Simulation summary

At the HSE06 on r²SCAN geometries level, an In atom (bonded to 5 O at 2.08 to 2.30 Å) in low-density a-InGaZnO4 (ρ = 5.24 g/cm³) (defect-free, quenched sample 5) (remark: such values missed their lab check, which had only other elements; a learned potential made the glass) shows a C_Q (e²qQ/h) of ¹¹⁵In of -205 MHz.
According to LAK on r²SCAN geometries, an In atom (bonded to 6 O at 2.12 to 2.31 Å) in non-crystalline In-Ga oxide of metal composition In:Ga = 3:1 (defect-free, quenched sample 1) (remark: such values missed their lab check, which had only other elements; a learned potential made the glass) has a C_Q (e²qQ/h) of ¹¹⁵In of -98 MHz.
At the LAK on r²SCAN geometries level, an In atom (bonded to 5 O; 3.90 Å from the defect) at an O vacancy (charge +2; the missing O was bonded to 3 In; nearest metals In at 2.5 Å, In at 2.9 Å, In at 3.2 Å, In at 3.6 Å and In at 3.8 Å) in amorphous In2O3 (remark: such values missed their lab check, which had only other elements; a learned potential made the glass; includes a lasting rearrangement of the glass) shows a C_Q (e²qQ/h) of ¹¹⁵In of -209 MHz.